DFT results

pristine β-Ga$_{2}$O$_{3}$(010), F atom (in C5HF6O2; bonded to C; F-C 1.33 Å; one of 3 alike) of reacted hexafluoroacetylacetone (enol) (split into C5HF6O2 (on Ga and O) and H (on O)), adsorption density 0.73 nm⁻² by HSE06 ΔSCF on r2SCAN+rVV10 geometries (remark: its lab check passed, but had no case like this; the surface is metastable, as it has a lower form; other products may be lower) -> binding energy E$_{b}$ of the fluorine 1s level with respect to the vacuum level of the surface without adsorbates (calibrated to one measured line) 694.31 eV
H/Ru(0001) (1 ML, fcc hollow), F atom (bonded to Ru of the surface) of adsorbed atomic F, adsorption density 0.99 nm⁻² by r2SCAN ΔSCF on r2SCAN+rVV10 geometries (remark: its lab check passed, but had no case like this; at best metastable, as a reacted form is lower) -> F 1s core-level binding energy relative to E$_{F}$ (calibrated against one experimental peak) 681.37 eV
hydroxyl-covered (0001) face of alpha-Al$_{2}$O$_{3}$ bearing 15.3 bridged OH groups per square nanometre, F atom (in F5W; bonded to W; accepting an H bond from O; one of 4 alike) of the adsorbed product of the step O-H* + WF6 → O-WF5* + HF, adsorption density 0.73 nm⁻² by r2SCAN ΔSCF on r2SCAN+rVV10 geometries (remark: its lab check passed, but had no case like this; the product may have lower forms) -> binding energy E$_{b}$ of the fluorine 1s level with respect to the vacuum level of the surface without adsorbates (calibrated to one measured line) 689.94 eV
bare monoclinic ZrO2(-111), F atom (in C5HF6O2; bonded to C; one of 6 alike) of reacted hexafluoroacetylacetone (enol) (split into C5HF6O2 (on Zr) and H (on O)), coverage 0.75 per nm² by r2SCAN ΔSCF on r2SCAN+rVV10 geometries (remark: its lab check passed, but had no case like this; other products may be lower) -> binding energy E$_{b}$ of the fluorine 1s level with respect to the vacuum level of the surface without adsorbates (calibrated to one measured line) 693.26 eV